First-principles data

triclinic CrLi4O5 (space group P-1, triclinic) by hybrid DFT (HSE06) → calculated smallest direct gap 2.57 eV